Simulation summary

According to r2SCAN+rVV10 with HSE06 band edges, a cubic Na₂S (110)/tetragonal CuInSe₂ (110) stack has a valence offset (film less substrate) of -1.47 eV and a conduction offset (film less substrate) of 1.37 eV.

According to r2SCAN+rVV10 with HSE06 band edges, a cubic Pd₃Sn (111)/cubic SrTe (100) Schottky contact (remark: this method failed a lab check: a barrier's change between two metals on one substrate) has an electron barrier of 0.822 eV and a hole barrier of 1.38 eV.

According to r2SCAN+rVV10, a film of monoclinic TaSe₃ (102̄) on rhombohedral NaInSe₂ (112̄0), lattice match 2 (remark: this method failed a lab check: work of separation) has a work of separation of 0.141 J/m².

At the r2SCAN+rVV10 level, In2SbP [I-42d] shows a shear modulus of 28 GPa and a Young's modulus of 71 GPa.

According to r2SCAN+rVV10 with HSE06 band edges, a cubic NaBr (100)/tetragonal MgF₂ (100) stack has a valence offset (film less substrate) of 4.54 eV and a conduction offset (film less substrate) of 0.243 eV.

At the r2SCAN+rVV10 level, Im-3m Mo(110) on Fm-3m Ar(110) shows a shortest distance across of 3.76 Å and an interface dipole of 0.343 eV.

At the DD-RSH-CAM with spin-orbit coupling level, K₂Cd₃F₈ [R3̄m] shows a theoretical excess of the least direct gap over the band gap by DD-RSH-CAM of 0.00 eV.

According to r2SCAN+rVV10, a film of hexagonal NiAs (101̄0) on orthorhombic Bi₂TeO₅ (100) has a shortest distance across of 1.87 Å and an interface dipole of 1.05 eV.

According to r2SCAN+rVV10, a film of orthorhombic Ba₂PdF₆ (111) on tetragonal La₂Pd₂O₅ (100) has a work of separation of 0.984 J/m², a shortest distance across of 2.45 Å and an interface dipole of -1.24 eV.

At the r2SCAN+rVV10 level, F-43m BAs(110) on I-42d CuInSe2(110) shows a work of separation of 0.929 J/m², a shortest distance across of 2.03 Å and an interface dipole of 0.342 eV.

According to r2SCAN+rVV10, Fm-3m TiN(100) on Pca21 PtGeSe(010) (remark: this method failed a lab check: work of separation) has a work of separation of 1.23 J/m².

At the r2SCAN+rVV10 level, the 1T-TaS₂/1L-phosphorene junction shows a unrelaxed work of separation of 0.307 J/m², a spacing of 3.32 Å, a work function of the contact of 5.19 eV and a change of vacuum level on adding the sheet of -0.0829 eV.

At the r²SCAN level, a HfN contact to CdZnTe₂ (001) shows an interface energy of 0.658 J/m².

According to r2SCAN+rVV10, I41/amd YSi2(001) on P42/nmc HfO2(001) (remark: this method failed a lab check: work of separation) has a work of separation of 0.989 J/m².

According to r²SCAN, a Ti₃Lu/a-ZrO₂ gate stack (remark: a learned potential made the glass) has a work function of the parted electrode of 3.33 eV and a unrelaxed work of separation of 4.37 J/m².

According to r2SCAN+rVV10, Fm-3m Pt(110) on C2/c SrAl4O7(001) (remark: this method failed a lab check: work of separation) has a work of separation of 1.50 J/m².